First-principles data

SnSiGe2 [P3m1], uniaxially strained by +3% along [1-100]; GFN1-xTB (tight binding); lowest optical phonon at the zone centre (negative if imaginary): 25.91 cm⁻¹
YMoN3 [Cmcm]; HSE06; lowest optical phonon at the zone centre (negative if imaginary): 94.96 cm⁻¹